Simulation summary

At the transition-state theory on RPBE//r²SCAN+rVV10 level, the reaction Si2H5* → SiH2* + SiH3* (decomposition of an adsorbed fragment; the group's SiH3 moves to a surface Ge atom that is three or more bonds from its site, and its Si atom bonds to a surface Ge atom that is two bonds from its site) at the two atoms of one dimer (Ge-Si2H5 and Ge-H) on Ge(001)-(2×1), bare except at the reaction site (2.56 nm² surface cell) (remark: r2SCAN+rVV10 missed its lab check on barriers; a higher saddle may lie on the way; a lower path may exist; a state with two lone dangling bonds may have a lower, spin-polarized form; other bonds change too; the reference surface relaxed to a lower form) shows a log10 of the rate constant of crossing the barrier in s⁻¹ (300 °C) of -7.0, a log10 of the rate constant of crossing the barrier in s⁻¹ (400 °C) of -4.1 and a log10 of the rate constant of crossing the barrier in s⁻¹ (500 °C) of -2.0.
At the transition-state theory on rev-vdW-DF2//r²SCAN+rVV10 level, the reaction O-H* + NbF5 → O-NbF4* + HF (first ligand exchange) on hydroxylated α-Al2O3 (0001) with a bridging OH density of 15.3 nm⁻² (1.37 nm² supercell) (remark: r2SCAN+rVV10 missed its lab check on barriers; other bonds change too) shows a log10 of the rate constant of crossing the barrier in s⁻¹ (from the adsorbed state, 100 °C) of 2.3, a log10 of the rate constant of crossing the barrier in s⁻¹ (from the adsorbed state, 200 °C) of 4.3, a log10 of the rate constant of crossing the barrier in s⁻¹ (from the adsorbed state, 300 °C) of 5.6 and a log10 of the rate constant of crossing the barrier in s⁻¹ (from the adsorbed state, 400 °C) of 6.5.
At the transition-state theory on rev-vdW-DF2//r²SCAN+rVV10 level, the etch step (*O)3SiF + HCl(g) + H2O(g) → (*O)2SiClF + *OH + H2O(g) (HCl breaking the Si-O back bond, with H2O as the proton's relay) on α-cristobalite SiO2(101) surface with 4.9 single silanols/nm² (1.63 nm² surface cell) (remark: r2SCAN+rVV10 missed its lab check on barriers; a higher saddle may lie on the way; a proton is already shared or passed in the adsorbed state; the products lie above the transition state) shows a log10 of the rate constant of crossing the barrier in s⁻¹ (from the adsorbed state, 25 °C) of -17.3 and a log10 of the rate constant of crossing the barrier in s⁻¹ (from the adsorbed state, 250 °C) of -3.9.
At the transition-state theory on rev-vdW-DF2//r²SCAN+rVV10 level, the etch step (*N)2(*NH)Si(CH3) + HF(g) + H2O(g) → (*N)2(*NH)SiF + CH4(g) + H2O(g) (HF replacing CH3, with H2O as the proton's relay) on β-Si3N4(0001) with 6.0 NH2 and 6.0 NH per nm² (1.50 nm² cell) (remark: r2SCAN+rVV10 missed its lab check on barriers; a proton is already shared or passed in the adsorbed state) shows a log10 of the rate constant of crossing the barrier in s⁻¹ (from the adsorbed state, 25 °C) of -18.8, a log10 of the rate constant of crossing the barrier in s⁻¹ (from the adsorbed state, 250 °C) of -5.5 and a log10 of the rate constant of crossing the barrier in s⁻¹ (from the adsorbed state, 600 °C) of 1.7.
According to transition-state theory on HSE06-D3(BJ)//r²SCAN+rVV10, the etch step *AlF + *N + HF(g) + H2O(g) → *AlF-F + *N-H + H2O(g), where F is shared with Al (HF splitting its H-F bond over AlF and N, with H2O as the proton's relay) on AlN(10-10) with each surface Al terminated by one F and each surface N by one H (0.93 nm² surface cell) (remark: not checked against measurements; the products lie above the transition state) has a log10 of the rate constant of crossing the barrier in s⁻¹ (from the adsorbed state, 25 °C) of -29.5, a log10 of the rate constant of crossing the barrier in s⁻¹ (from the adsorbed state, 250 °C) of -12.4 and a log10 of the rate constant of crossing the barrier in s⁻¹ (from the adsorbed state, 600 °C) of -3.3.
At the transition-state theory on rev-vdW-DF2//r²SCAN+rVV10 level, the etch step *OH + *OH → *O + H2O(g) (H2O forming from OH and a neighbouring OH; once the site has reacted with 2 HCl) on pristine rutile SnO2(110) (1.29 nm² surface cell) (remark: not checked against measurements; sensitive to the slab's thickness; the initial surface may have a lower form; the products lie above the transition state) shows a log10 of the rate constant of crossing the barrier in s⁻¹ (25 °C) of -21.0, a log10 of the rate constant of crossing the barrier in s⁻¹ (250 °C) of -6.1 and a log10 of the rate constant of crossing the barrier in s⁻¹ (600 °C) of 1.8.
According to transition-state theory on rev-vdW-DF2//r²SCAN+rVV10, the reaction OMe* → H2C=O* + H* (ligand's decomposition on a metal; following MeOH → OMe* + H) on bare Ir(111) (1.02 nm² cell) has a log10 of the rate constant of crossing the barrier in s⁻¹ (100 °C) of 11.0, a log10 of the rate constant of crossing the barrier in s⁻¹ (200 °C) of 11.3, a log10 of the rate constant of crossing the barrier in s⁻¹ (300 °C) of 11.6 and a log10 of the rate constant of crossing the barrier in s⁻¹ (400 °C) of 11.8.
According to transition-state theory on r²SCAN+rVV10, the reaction Si2Cl6(g) → Si2Cl5* + Cl* (dissociative adsorption) at the two atoms of one dimer (bare Si and bare Si) on otherwise chlorine-terminated Si(001)-2×1 surface (2.36 nm² supercell) (remark: this method missed its lab check on barriers) has a log10 of the rate constant of crossing the barrier in s⁻¹ (from the adsorbed state, 800 °C) of 9.7 and a log10 of the rate constant of crossing the barrier in s⁻¹ (from the adsorbed state, 1000 °C) of 10.1.
According to transition-state theory on r²SCAN+rVV10, the reaction NH2* + N2H4 → NHNH2* + NH3 (surface group's replacement) on GaN(10-10), outermost Ga atoms each bonded to one NH2, outermost N atoms each bonded to one H (0.99 nm² surface cell) (remark: not checked against measurements; a lower path may exist) has a log10 of the rate constant of crossing the barrier in s⁻¹ (from the adsorbed state, 300 °C) of -2.7 and a log10 of the rate constant of crossing the barrier in s⁻¹ (from the adsorbed state, 400 °C) of -0.5.
At the transition-state theory on RPBE//r²SCAN+rVV10 level, the reaction C(CH3)3* → H* + CH2C(CH3)2(g) (β-hydride elimination; the group's β H atom goes to the As atom that bore the alkyl) at two atoms of one trimer (As-C(CH3)3 and bare As) on otherwise clean GaAs(111)B-2×2 (1.66 nm² cell) (remark: not checked against measurements; other bonds change too; this method's largest rise lies between other states) shows a log10 of the rate constant of crossing the barrier in s⁻¹ (from the start of the path, 400 °C) of 9.2, a log10 of the rate constant of crossing the barrier in s⁻¹ (from the start of the path, 550 °C) of 10.3 and a log10 of the rate constant of crossing the barrier in s⁻¹ (from the start of the path, 700 °C) of 11.0.
At the transition-state theory on RPBE//r²SCAN+rVV10 level, the etch step (*Ge)(*GeH)(*Si)Si(OH) + H2O(g) + H2O(g) → (*Ge)(*Si)Si(OH)2 + *GeH2 + H2O(g) (H2O breaking the Si-Ge dimer bond, with a second H2O as the proton's relay) on (OH + H)/Si0.5Ge0.5(100) (one Si–OH and one Ge–H per dimer, alternate sides of the row) (initial d(Si–O) = 1.66 Å, d(Si–Si) = 2.36 Å, d(Si–Ge) = 2.40 and 2.46 Å at the reacting Si, 2.46 Å bond cleaved, 1.22 nm² supercell) (remark: r2SCAN+rVV10 missed its lab check on barriers; a higher saddle may lie on the way; one random arrangement of the alloy) shows a log10 of the rate constant of crossing the barrier in s⁻¹ (from the adsorbed state, 25 °C) of -9.9, a log10 of the rate constant of crossing the barrier in s⁻¹ (from the adsorbed state, 250 °C) of -1.1 and a log10 of the rate constant of crossing the barrier in s⁻¹ (from the adsorbed state, 600 °C) of 3.6.
According to transition-state theory on ωB97M-V//r²SCAN+rVV10, the reaction O-H* + AlCl3 → O-AlCl2* + HCl (first ligand exchange) on hydroxylated bixbyite In2O3(111), with 3.4 bridging OH per nm² (1.78 nm² cell) (remark: r2SCAN+rVV10 missed its lab check on barriers; the products lie above the transition state; the saddle may be that of another motion) has a log10 of the rate constant of crossing the barrier in s⁻¹ (from the adsorbed state, 100 °C) of -2.3, a log10 of the rate constant of crossing the barrier in s⁻¹ (from the adsorbed state, 200 °C) of 0.9, a log10 of the rate constant of crossing the barrier in s⁻¹ (from the adsorbed state, 300 °C) of 3.1 and a log10 of the rate constant of crossing the barrier in s⁻¹ (from the adsorbed state, 400 °C) of 4.6.